Computed values

Q: What does PBEsol+SOC give for orthorhombic Co4AlInGaGe (space group Pmm2) (remark: doubtful: it includes the strain energy of another functional's geometry)?
A: The energy of mixing from Co4AlIn2Ge and Co4AlGa2Ge in the Pmmm structure is 2.983 meV/atom.